First-principles data

Q: What does r²SCAN+rVV10 give for the reaction O-H* + MoOF4 → O-MoF4(OH)* on native oxide of Co metal (wurtzite CoO(0001) model, 5.7 bridging OH groups per nm²) (1.40 nm² cell) (remark: this method missed its lab check on barriers; a higher saddle may lie on the way; other bonds change too)?
A: The transition-state energy relative to the separated reactants is -1.99 eV.

Q: What does rev-vdW-DF2//r²SCAN+rVV10 give for the reaction C-H* + RuO4 → C-(RuO4·H)* on methylated amorphous SiO₂ as a model for SiOCH, with 2.8 Si–CH₃ nm⁻² and 1.4 OH nm⁻² (1.45 nm² cell) (remark: r2SCAN+rVV10 missed its lab check on barriers; one patch of a glass that a learned potential made; the slab may have a lower form)?
A: The transition-state energy relative to the separated reactants is 0.83 eV.